First-principles data

At the DFT (PBEsol) level, (0001) cleavage through a layer of interstitial H in Co [P6_3/mmc, #194] (19.12 H per nm² or 1 per primitive cell of the plane, neutral cell, cut between atomic planes 1.98 Å apart) shows a maximum atomic moment m_max at a rigid cleavage opening of 0.25 Å of 1.64 μ_B, a maximum atomic moment m_max at a rigid cleavage opening of 0.45 Å of 1.64 μ_B, a maximum atomic moment m_max at a rigid cleavage opening of 0.65 Å of 1.66 μ_B, a maximum atomic moment m_max at a rigid cleavage opening of 0.9 Å of 1.70 μ_B, a maximum atomic moment m_max at a rigid cleavage opening of 1.4 Å of 1.74 μ_B and a maximum atomic moment m_max at a rigid cleavage opening of 2.2 Å of 1.76 μ_B.
At the PBEsol on rescaled r²SCAN geometries level, a free-standing 0.66 nm thick (100) film of CoSi [P213] (12 atomic layers, both faces Co/Si-terminated and cut 1.32 Å above the next Co/Si layer) (remark: functionals differ widely on its moments) shows a largest local magnetic moment on any atom of 0.19 μ_B, a lowest signed atom-resolved magnetic moment (positive along the largest moment) of 0.00 μ_B and a summed site magnetic moments Σm_i per 12-atom cell of 0.68 μ_B.
At the RPBE on rescaled r²SCAN geometries level, a free-standing 0.76 nm thick (100) film of Rh [Fm-3m] (4 atomic layers, with 6.9 H atoms/nm² adsorbed in an ordered layer on the top face) (remark: functionals differ widely on its moments) shows a largest local magnetic moment on any atom of 0.00 μ_B.
According to r2SCAN meta-GGA, a freestanding NW (wire axis ∥ [110], D = 0.57 nm) of RuAl intermetallic [Pm-3m, #221] (8 atoms per repeat, as Al4Ru4) (remark: magnetic here, unlike the bulk, perhaps spuriously; functionals differ widely on its moments; its moments gain little, and may vanish with more k-points) has a largest local magnetic moment on any atom of 0.45 μ_B, a lowest signed atom-resolved magnetic moment (positive along the largest moment) of -0.02 μ_B and a summed site magnetic moments Σm_i per 8-atom cell of 1.08 μ_B.
According to r2SCAN meta-GGA, a freestanding NW (wire axis ∥ [110], D = 0.63 nm) of Ir [Fm-3m, #225] (6 atoms per repeat) (remark: the relaxation wasn't fully converged; magnetic here, unlike the bulk, perhaps spuriously; functionals differ widely on its moments) has a largest local magnetic moment on any atom of 0.65 μ_B, a lowest signed atom-resolved magnetic moment (positive along the largest moment) of 0.20 μ_B and a summed site magnetic moments Σm_i per 6-atom cell of 2.52 μ_B.
According to PBEsol on rescaled r²SCAN geometries, a freestanding 0.22-nm-thick (0001)-oriented thin film of Os [P6_3/mmc, #194] (1 atomic layer) (remark: the relaxation wasn't fully converged; functionals differ widely on its moments) has a largest local magnetic moment on any atom of 0.71 μ_B and a summed site magnetic moments Σm_i per 1-atom cell of 0.71 μ_B.